Crystal & Space group & Case & Theory & Result \\
\hline
Co2CaSi2 & No. 139 & - & DFT-r2SCAN & bulk modulus 120 GPa \\
Ru4MoNb3Li3Ge4 & No. 8 & temperature: 300 & Boltzmann equation in r2SCAN & mean lattice thermal conductivity in r2SCAN at 300 K 17.9 W/(m K); lattice thermal conductivity in its worst direction at 300 K by the Boltzmann equation in r2SCAN 17.18 W/(m K); ratio of the best direction's lattice thermal conductivity to the worst's at 300 K by the Boltzmann equation in r2SCAN 1.10; mean width of the phonons, as a share of their frequency, at 300 K by the Boltzmann equation in r2SCAN 0.33 %; share of the lattice thermal conductivity that is tunnelling between modes at 300 K by the Boltzmann equation in r2SCAN 1.18 % \\